First-principles data

When the band of the antisymmetric deformation of CH3 bonded to N (4 modes per cell) at the reacting site after the step O-H* + SiMe3(NMe2) → O-SiMe2(NMe2)* + CH4 on amorphous SiO2 with 4.1 OH per nm² (1.5 nm² cell) is calculated with rev-vdW-DF2 (remark: such values missed their lab check in r2SCAN+rVV10; one small patch, and a learned potential made the glass; the product may have lower forms), the intensity-weighted centroid of the harmonic frequencies is 1448 cm-1.
We ran DFT (PBEsol) on the band of the Ge-Cl stretch of Cl bonded to Ge (mixed with the motion of the slab's own bonds; one mode per cell) at the reacting site after the step SiH2Cl2(g) → SiH2Cl* + Cl* (at two bonded surface atoms (bare Ge and bare Ge)) on Si(110) slab with H atoms on the remaining surface sites (1.3 nm² per periodic cell) (remark: the product may have lower forms; less sure, as it couples to atoms that were held) and found that its vibrational frequency in the harmonic approximation is 359 cm-1.